Calculated properties

According to HSE06, a substitutional Li impurity at the Pd site (Li_Pd) (site 3 of 6) in trigonal PdCo (P3m1, trigonal) (16.7% Li) (remark: doubtful: the cells may be in different spin or electronic states, so their differences needn't come from the stated change) has a density of states within about 0.4 eV of the Fermi level of 0.370 states/eV per atom, a spin polarisation near the Fermi level of -34.87 % and a net spin moment of the cell of 13.61 μB.
According to PET-OMAD-S (machine-learned potential), tetragonal Al8Ag (I4/mmm, tetragonal) has a bulk modulus of 83 GPa.
According to r2SCAN, neutral antisite Fe on the Mn sublattice (Fe_Mn) in rhombohedral AlFeRuMn (R3m, rhombohedral) (32-atom cell) (remark: doubtful) has a density of states within about 0.4 eV of the Fermi level of 0.665 states/eV per atom, a spin polarisation near the Fermi level of -7.37 %, a net spin moment of the cell of 1.979 μB and a largest spin moment on one atom of 2.930 μB.
At the rMS-RPBEl level, neutral antisite Al on the La sublattice (Al_La) in rhombohedral Al4Pd2RuLa (R-3m, rhombohedral) (32-atom cell, from the pure elements) (remark: doubtful: it includes the strain energy of another functional's geometry) shows a formation energy of 3.0 eV.
At the PET-MAD-S 1.6 (machine-learned potential) level, Sb substituting for Ge in SrLaAuGe (F-43m) (1 in 8) shows a substitution energy of -0.9 eV.
At the HSE06 level, monoclinic Mg3Hg2STe2Se2 (Pm, monoclinic) (remark: doubtful: it includes the strain energy of another functional's geometry) shows an energy of mixing from Hg2Mg3SSe4 and Hg2Mg3STe4 in the R3m structure of 10.83 meV/atom.
At the HSE06 level, the cubic AlInScY(110) surface (F-43m, cubic) (5.0 Å film) (remark: doubtful: it includes the strain energy of another functional's geometry) shows a surface energy of 1.0 J/m².
At the PBEsol level, the (0001) surface of Fe7Ni2 (P-3m1) (7.3 Å film) shows a surface energy of 3.1 J/m².